DFT results

Al3In2As4Sb (R3m)
functional: LDA
remark: doubtful: the gap is so narrow that the bands may be inverted
effective mass of electrons: 0.04 mₑ

Sc2AlIn3N6 (Cm)
functional: PBEsol
effective mass of electrons: 0.19 mₑ

Bi2BrI5 (Cm)
functional: LDA+SOC
effective mass of electrons: 0.30 mₑ

MoWS2Se2 (Pm), atomically thin sheet, 1L nanosheet
functional: LDA
effective mass of electrons: 0.43 mₑ

Al4AsP3 (P-43m)
functional: PBE
effective mass of electrons: 0.30 mₑ

Al2SeS (P63mc), atomically thin sheet, 2L
functional: PBE+D3(BJ)
effective mass of electrons: 0.51 mₑ

Pt2HfS6 (P-31m)
functional: PBEsol
effective mass of electrons: 1.01 mₑ

CrMoO5S (Pm)
functional: r2SCAN+rVV10
remark: doubtful
effective mass of electrons: 4.52 mₑ

InAl3O6 (R3)
functional: LDA
effective mass of electrons: 0.39 mₑ

SnCdO3 (C2/m)
functional: revPBE
effective mass of electrons: 0.19 mₑ

ZnCd3S4 (Cm)
functional: r²SCAN
effective mass of electrons: 0.17 mₑ

Ga5Al3In2N10 (Pm)
functional: PBEsol
effective mass of electrons: 0.23 mₑ

PtSnS2Se2 (P2/m), atomically thin sheet, 2L
functional: r2SCAN+D3(BJ)
effective mass of electrons: 0.56 mₑ

2H-MoTe2
functional: LDA
effective mass of electrons: 0.49 mₑ

RbKH2In2B2P4O18 (P1)
functional: PBE
effective mass of electrons: 0.63 mₑ

Sb4Se3Te3 (Pm)
functional: LDA
remark: doubtful: the gap is so narrow that the bands may be inverted
effective mass of electrons: 0.29 mₑ